{"compound": "fct CoPt", "method": "GGA-PBEsol", "calculated VBM–CBM gap [eV]": 0.0, "lab value": "CoPt (phase not stated): band gap = 0 eV (metallic, no gap)"}